Calculated properties

1. Rb₂UNpSe₆ (Fm-3m): r²SCAN+rVV10 electron effective mass m* 8.00 m0